[AFQMC on cohesion (with the RPA's size correction)] tetragonal Ba4BiSbO (I4mm, No. 107): AFQMC cohesive energy = 3.92 eV atom⁻¹, relative correlation contribution to the cohesive energy = 41 %
[r2SCAN meta-GGA] Rb3Au7 (Cmmm), no spin: density = 9.86 g cm⁻³, atomization energy per atom = 2.93 eV atom⁻¹, total DOS at the Fermi energy = 0.213 per eV per atom
[r2SCAN meta-GGA] NiAs-type CuSn (P6_3/mmc, No. 194): density = 8.14 g cm⁻³, decomposition energy (negative if stable) = 11 meV atom⁻¹, atomization energy per atom = 3.57 eV atom⁻¹, total DOS at the Fermi energy = 0.31 per eV per atom
[r2SCAN meta-GGA] orthorhombic yttrium(III) fluoride, (111)-oriented surface: surface energy σ = 0.79 J m⁻²
[r2SCAN meta-GGA] tetragonal Zr2Ni3P4 (P-4m2, No. 115): volume per atom = 13.9 Å³ per atom
[r2SCAN+rVV10] rhombohedral ScIn3S6 (R3, No. 146): density = 4.43 g cm⁻³, decomposition energy (negative if stable) = 29 meV atom⁻¹, atomization energy per atom = 4.17 eV atom⁻¹
[r2SCAN+rVV10] tetragonal Sc3InS6 (I4_1/amd, No. 141): magnetic moment = 0.00 μB/atom
[r2SCAN+U] CdNi2TeO6 (R3): G-modulus = 63 GPa, Young's modulus of elasticity = 169 GPa
[r2SCAN meta-GGA] C49 TiSi2 (Cmcm), (150) surface: vacuum work function = 4.46 eV [expt.: TiSi2 (Fddd): work function = 3.95 eV]
[HSE06 hybrid DFT] Ba4Y2Fe2O11 (Pmc21): calculated direct gap Eg^dir = 2.47 eV, density = 5.68 g cm⁻³, decomposition energy (negative if stable) = 29 meV atom⁻¹
[r2SCAN+rVV10] tetragonal Bi16O25 (I-42m, No. 121), (101)-oriented surface (remark: perhaps lowered by a distortion): surface energy σ = 0.51 J m⁻²
[r2SCAN meta-GGA] monoclinic RbOH (rubidium hydroxide) (P2_1/m, No. 11): bulk modulus B = 21 GPa
[r2SCAN+DMFT at 600 K with a fixed double counting, paramagnetic] tetragonal LaRu2Ge2 (I4/mmm, No. 139): paramagnetic DMFT band gap = 0.0 eV, effective mass enhancement from dynamical mean-field theory = 1.08, DMFT instantaneous local magnetic moment = 1.458 μB
[r2SCAN meta-GGA] cubic AcIr2 (Fd-3m, No. 227): density = 16.87 g cm⁻³, decomposition energy (negative if stable) = -90 meV atom⁻¹, atomization energy per atom = 6.54 eV atom⁻¹, total DOS at the Fermi energy = 0.32 per eV per atom
[r2SCAN meta-GGA] orthorhombic Ba2SeO5 (Pnma, No. 62): magnetic moment = 0.00 μB/atom
[r2SCAN meta-GGA] PuCu4Al (Cmmm): density = 9.46 g cm⁻³, decomposition energy (negative if stable) = -5 meV atom⁻¹, atomization energy per atom = 3.94 eV atom⁻¹, total DOS at the Fermi energy = 0.61 per eV per atom
[r2SCAN meta-GGA] cubic Sc4IrGa12 (Im-3m, No. 229), (111)-oriented surface: surface energy σ = 1.14 J m⁻²
[r2SCAN meta-GGA] tetragonal Ce2Rh4Pt2B (I4/mmm, No. 139): G-modulus = 49 GPa, Young's modulus of elasticity = 136 GPa
[r2SCAN+rVV10] monoclinic CF4 (perfluoromethane) (C2/c, No. 15), (001)-oriented surface: surface energy σ = 0.09 J m⁻²
[r2SCAN meta-GGA] rhombohedral TaCo2Ni (R-3m, No. 166) (remark: the magnetic order is undecided): magnetic moment = 0.24 μB/atom
[r2SCAN+rVV10] tetragonal AgIn2SbTe2 (I-4m2, No. 119), (001)-oriented surface: surface energy σ = 0.30 J m⁻²
[r2SCAN meta-GGA] monoclinic LaRuSi2 (P2_1/m, No. 11): bulk modulus B = 125 GPa
[r2SCAN meta-GGA] NbAs2 (C2/m), (20-1) surface: surface energy σ = 1.10 J m⁻²
[r2SCAN+U] triclinic Na4Ni5O10 (P-1, No. 2) (remark: the magnetic order is undecided): maximum local moment m_max = 1.66 μB, saturation magnetisation μ_0M_s = 0.00 T, energy of the lowest non-ferromagnetic order relative to the ferromagnetic state = -4 meV per magnetic atom
[r2SCAN meta-GGA] hexagonal Ti2MnFe3 (P6_3/mmc, No. 194), (10-11)-oriented surface: vacuum work function = 3.51 eV
[r2SCAN meta-GGA] tetragonal Ta5GaB2 (I4/mcm, No. 140), (102)-oriented surface: vacuum work function = 4.26 eV
[r2SCAN meta-GGA] orthorhombic Th2PdSi3 (Fmmm, No. 69): E_form = -0.92 eV atom⁻¹
[r2SCAN meta-GGA] tetragonal Pr2Mn3CoSi4 (P-4m2, No. 115): volume per atom = 17.4 Å³ per atom
[r2SCAN+rVV10] monoclinic Mg2Cd2TeSe3 (C2, No. 5): bulk modulus B = 49 GPa
[r2SCAN meta-GGA] tetragonal KNa2PS4 (I-42m, No. 121): volume per atom = 24.9 Å³ per atom
[HSE06 hybrid DFT] ZnBeTe2 (I-42d): calculated electronic band gap = 2.78 eV
[r2SCAN meta-GGA] cubic YB6 (yttrium hexaboride) (Pm-3m, No. 221): volume per atom = 9.8 Å³ per atom